{"compound": "a-SiO2 with an OH site density of 4.1 sites/nm²", "system": "phenol adsorbed, 1.45 nm² cell", "method": "HSE06-D3(BJ)//r2SCAN+rVV10", "remark": "not checked against measurements; one patch of a glass that a learned potential made; the reference surface relaxed to a lower form; the slab has a lower form", "molecular adsorption energy (negative if bound) [eV]": -1.23}
{"compound": "a-Si3N4 with 4.3 NH2/nm² and 4.3 NH/nm²", "system": "trimethoxy(propyl)silane adsorbed, 1.16 nm² cell", "method": "ωB97M-V//r2SCAN+rVV10", "remark": "not checked against measurements; one patch of a glass that a learned potential made; the slab has a lower form", "molecular adsorption energy (negative if bound) [eV]": -1.02}
{"compound": "clean W(110)", "system": "bis(cyclopentadienyl)dihydridomolybdenum adsorbed on a full inhibitor layer of butanethiol (bound by BuSH → C4H9* + S* + ½ H2; 2.7 per nm²), 1.48 nm² cell", "method": "rev-vdW-DF2//r2SCAN+rVV10", "remark": "not checked against measurements", "molecular adsorption energy (negative if bound) [eV]": -0.64}
{"compound": "clean Cu(111)", "system": "tricarbonyl(trimethylenemethane)ruthenium adsorbed on a full inhibitor layer of aniline (bound by aniline → C6H6N* + ½ H2; 5.4 per nm²), 1.48 nm² cell", "method": "rev-vdW-DF2//r2SCAN+rVV10", "remark": "not checked against measurements", "molecular adsorption energy (negative if bound) [eV]": -0.30}
{"compound": "amorphous Al2O3 with 7.2 OH per nm²", "system": "trimethylaluminium adsorbed on a full inhibitor layer of aniline (bound by aniline + OH* → C6H6N* + H2O; 4.5 per nm²), less one molecule per cell,, 1.11 nm² cell", "method": "r2SCAN+rVV10", "remark": "not checked against measurements; one patch of a glass that a learned potential made; the slab has a lower form", "molecular adsorption energy (negative if bound) [eV]": -1.01}
{"compound": "bare Ru(0001)", "system": "bis(ethylcyclopentadienyl)ruthenium adsorbed on a full inhibitor layer of 1,2-ethanedithiol (bound by ethanedithiol → C2H5S2* + ½ H2; 3.2 per nm²), 1.57 nm² cell", "method": "r2SCAN+rVV10", "remark": "not checked against measurements", "molecular adsorption energy (negative if bound) [eV]": -0.79}
{"compound": "bare TiN(100)", "system": "bis(tert-butylimido)bis(dimethylamido)molybdenum adsorbed on a full inhibitor layer of trimethoxy(propyl)silane (bound by Si(nPr)(OMe)3 → SiC5H13O2* + CH3O*; 1.7 per nm²), 1.78 nm² cell", "method": "rev-vdW-DF2//r2SCAN+rVV10", "remark": "not checked against measurements; its electronic state is in doubt", "molecular adsorption energy (negative if bound) [eV]": -0.61}
{"compound": "clean Co(0001)", "system": "MoO2Cl2 adsorbed on a full inhibitor layer of (dimethylamino)trimethylsilane (bound by SiMe3(NMe2) → SiC5H14N* + ½ H2; 2.0 per nm²), 1.47 nm² cell", "method": "rev-vdW-DF2//r2SCAN+rVV10", "remark": "not checked against measurements", "molecular adsorption energy (negative if bound) [eV]": -2.37}
{"compound": "Cu2O(100) with 5.6 bridging OH per nm² (a model of copper's native oxide)", "system": "MoO2Br2 adsorbed, 1.43 nm² cell", "method": "optB88-vdW//r2SCAN+rVV10", "remark": "not checked against measurements; an electron probably moves on adsorption; its electronic state is in doubt", "molecular adsorption energy (negative if bound) [eV]": -1.09}
{"compound": "clean Mo(110)", "system": "HfCl4 adsorbed on a full inhibitor layer of pyridine (bound by pyridine → C5H4N* + ½ H2; 4.6 per nm²), 1.54 nm² cell", "method": "rev-vdW-DF2//r2SCAN+rVV10", "remark": "not checked against measurements", "molecular adsorption energy (negative if bound) [eV]": -0.30}